Simulation summary

O/Ti(0001) (300 L O₂ at 600 K)
functional: PET-MAD (a learned potential)
differential adsorption energy of atomic oxygen at the coverage reached: -6.80 eV
average adsorption energy per O atom: -7.12 eV